First-principles data

Zr4AlC2 [Cmcm], dilute solid solution of silicon by DFT (r2SCAN) => solution energy of Si on the C site -0.35 eV, C-site substitutional solution enthalpy of Si at solute saturation 1.68 eV, misfit volume of substitutional silicon on the carbon sublattice 14.3 Å^3
Ta2VC2 [R-3m], dilute Si solute by DFT (PBEsol) => solution energy of Si on the C site 1.96 eV, C-site substitutional solution enthalpy of Si at solute saturation 3.17 eV, misfit volume of substitutional silicon on the carbon sublattice 9.4 Å^3